Calculated properties

bare monoclinic-phase HfO₂ (001) substrate, Si atom (bonded to 3 Cl and Si) of intact adsorbed Si2Cl6, coverage 0.95 per nm²; r²SCAN on r²SCAN+rVV10 geometries (remark: the surface is metastable, as it has a lower form; at best metastable, as a reacted form is lower); Bader effective charge of silicon in the ground state: 1.72 e; final-state Bader charge of Si, including the core-hole charge: 1.30 e; adsorbate Bader electron gain in the core-hole state (overstates charge transfer): 0.21
amorphous ZrO2 on amorphous Al2O3, Al atom (bonded to 5 O at 1.83 to 2.03 Å; 1.8 Å from the defect's centre; 1.7 Å into the amorphous Al2O3 from the interface) at an O vacancy (charge +2; 0.1 Å into the amorphous Al2O3 from the interface) in a stack; HSE06 ΔSCF (remark: atoms' shifts narrowly missed their lab check; one small model of the interface; includes a wider rearrangement of the stack; atoms move off their sites; the defect has rebonded away from its first site; the frozen core made Al's shifts 12% off in test molecules); Al 2p BE shift (reference: mean peak position inside the amorphous Al₂O₃, defect absent): 0.79 eV
wurtzite BeO (P63mc), Er on Be's site; HSE06; nearest-neighbour Er–O distance, charge state +1: 2.03 Å; distance of the Er atom from the lattice site, charge +1: 0.05 Å; nearest-neighbour Er–O distance, charge state 0: 2.05 Å; distance of the Er atom from the lattice site, charge 0: 0.16 Å; nearest-neighbour Er–O distance, charge state -1: 2.04 Å; distance of the Er atom from the lattice site, charge -1: 0.30 Å
amorphous indium gallium zinc oxide with an atomic ratio of In:Ga:Zn = 1:1:2, Zn atom (bonded to 3 O; 3.65 Å from the defect) at interstitial H (charge +1; as a hydroxyl; nearest metals Zn at 2.4 Å, Zn at 2.6 Å, Ga at 2.6 Å, In at 2.8 Å and Ga at 2.8 Å); r2SCAN (remark: not checked against measurements; a learned potential made the glass; without the cell's charged background, about 0.2 eV higher per unit of positive charge; with the core hole its sign may differ); ΔEB(Zn 1s, initial state) with respect to the pristine-film Zn average: 0.58 eV; initial-state Zn 1s core-level shift (CLS) from the same atom's binding energy in the pristine structure: 0.02 eV
c-boron nitride, pair made of a C-for-N substitution and a Si-for-B substitution, charge +1, spin 1/2, about C3v symmetry, nucleus: B with 4 N at 1.56 Å, 2.83 Å from the atom with the most spin, mean of 3 alike; r²SCAN on HSE06 geometries (remark: probably depends on the cell's size; in a test radical the isotropic part was over 25% off the all-electron value); isotropic component of the boron-11 hyperfine interaction: -5.33 MHz; ¹¹B anisotropic hyperfine constant b (A∥ = a + 2b): 0.33 MHz
bare Ir(111), band of the in-plane vibration of H bonded to three Ir (the lower in wavenumber of 2 such; one mode per cell) at the reacting site before the step OMe* + H* → MeOH (earlier: MeOH dissociates at a bond to H), 1.0 nm² cell; rev-vdW-DF2 (remark: such values missed their lab check in r2SCAN+rVV10); harmonic wavenumber: 585 1/cm
the third transition state in the aqueous oxidation of the Al-As bond of AlCl2(H2O)-AsH2 (a cluster model of AlAs) by H2O2, 3 further explicit waters, etchant at 1 mol/L, multistep oxidation; at this point: 2 H transfers; B3LYP-D4/C-PCM; d(Al–As) for the bond to the leaving group: 2.753 Å; imaginary frequency (absolute value): 252 1/cm
nickel interstitial in amorphous Ta₂O₅, charge +2, Fermi level at mid-gap, mean over cells' lowest sites; r2SCAN (remark: not checked against measurements; a learned potential made the glass); dissolution energy relative to bulk Ni: -0.64 eV; E_sol (ref. free Ni atom): -5.23 eV
amorphous indium gallium zinc oxide with an atomic ratio of In:Ga:Zn = 2:3:1, O atom (bonded to 2 In and 1 Ga; 3.54 Å from the defect) at an O vacancy holding one H (charge -1; as H on metal; the missing O was bonded to 1 In, 2 Ga and 1 Zn; nearest metals Zn at 1.6 Å, Ga at 2.0 Å, Ga at 2.1 Å, In at 2.5 Å and Ga at 2.9 Å); r2SCAN (remark: not checked against measurements; a learned potential made the glass; it may ionize in a larger cell; metals trap two of the electrons, and in HSE06 such forms are almost never as stable as charge +1; without the cell's charged background, about 0.2 eV higher per unit of positive charge; with the core hole its sign may differ); ΔEB(O 1s, initial state) with respect to the pristine-film O average: -0.58 eV; initial-state O 1s core-level shift (CLS) from the same atom's binding energy in the pristine structure: -0.31 eV
Mo((CH3)3CN)2(N(CH3)2)2 adsorbed on Si-terminated tetragonal MoSi2(112) precovered with 2.4 N(CH3)2 per nm², 1.65 nm² cell; optB88-vdW//rev-vdW-DF2 (remark: the same calculation in rev-vdW-DF2 missed its lab check on clean surfaces; it binds differently on the clean surface); change in adsorbate binding energy from the clean surface (positive = weakened, negative = strengthened): 0.78 eV
amorphous indium-zinc oxide (1:3 In:Zn), In atom (with a share of the trapped electrons; neighbours O at 2.13, 2.20, 2.22 and 2.29 Å; nearest metal In at 2.85 Å; 2.49 Å from the defect) at interstitial H (charge -1; as a hydroxyl; nearest metals Zn at 2.5 Å, In at 2.5 Å, Zn at 2.6 Å, In at 2.7 Å and Zn at 2.7 Å); HSE06 on r²SCAN geometries (remark: such values missed their lab check, which had only other elements; a learned potential made the glass; it may ionize in a larger cell; metals trap two of the electrons, and in HSE06 such forms are almost never as stable as charge +1; the sign means little, as η is near 1); nuclear quadrupole interaction constant C_Q(¹¹⁵In): -225 MHz; quadrupole asymmetry parameter η: 0.87
β-Si₃N₄ (0001) surface with NH₂ and NH densities of 6.0 and 6.0 nm⁻², respectively, reaction Co(CO)3(NO) → Co(CO)2(NO)* + CO (neutral ligand's displacement), 1.50 nm² cell; r²SCAN+rVV10; d(Co–N) at the TS (bond formed): 2.17 Å; R(Co-C) in the transition-state geometry, bond broken: 2.37 Å; lower bound on the TS imaginary frequency: 178 1/cm
gaseous SiMe3(StBu), name: (tert-butanethiolato)trimethylsilane; binary-encounter-Bethe (BEB) theory on G0W0 levels//ωB97X-D3(BJ) (remark: not checked against measurements); electron energy at the ionization cross section maximum: 68 eV
monoclinic zirconia (P2₁/c, no. 14), Os-for-Zr substitution, charge -2; r2SCAN (remark: such values missed their lab check); initial-state O 1s core-level binding energy shift relative to the pristine crystal for an atom 2.0 Å from the defect center: 0.08 eV; initial-state ΔBE(O 1s) w.r.t. perfect crystal (one atom at r = 2.1 Å from defect center, 3rd highest value of 3 site types at this r): -0.36 eV; initial-state O 1s core-level shift (ΔBE) from pristine bulk for one atom in the shell 2.1 Å from the defect center, ranked 2nd of the shell's 3 site classes by decreasing value: -0.09 eV; oxygen 1s initial-state core-level shift (CLS) in binding energy with respect to the pristine crystal, for the one atom with the highest value among 3 inequivalent types 2.1 Å from the center of the defect: 0.11 eV; initial-state O 1s core-level binding energy shift relative to the pristine crystal for an atom 2.2 Å from the defect center: -0.36 eV; initial-state O 1s core-level binding energy shift relative to the pristine crystal for an atom 2.3 Å from the defect center: -0.51 eV
reaction Ru(CH2CHCHCH2)(PhEt)* → Ru(CH2CHCHCH2)* + PhEt* on Ru(10-15) precovered with 5.9 CO per nm², 1.69 nm² cell, PhEt: ethylbenzene; RPBE//rev-vdW-DF2 (remark: the clean surface's value is doubtful; the saddle is mainly another motion than the bond's breaking); ΔEa,app (covered − clean), with gas-phase reference states: 1.75 eV
diamond cubic Si (Fd-3m), Au on Si's site next to interstitial Na, charge +1, spin 1/2, about Cs symmetry, nucleus: Si with 4 Si at 2.33 to 2.36 Å, 2.33 Å from the atom with the most spin, mean of 2 alike; DD-PBE0 on HSE06 geometries (remark: the ground state is unsure); N↑ − N↓ in the atom's Voronoi cell: 0.034 electrons